Calculated properties

Crystal; Symmetry; Theory; Remark; Formation energy from the elements [eV atom⁻¹]
Eu2SnSeTe2; Immm, #71; r2SCAN; doubtful: it includes the strain energy of another functional's geometry; -1.45
Hf5In; Cmmm, #65; PBEsol; -; -0.11
Sr3SnGe5P6; Cm, #8; SCAN; doubtful: it includes the strain energy of another functional's geometry; -0.47
TaZr3SnO10; R3m, #160; LDA; doubtful: it includes the strain energy of another functional's geometry; -3.33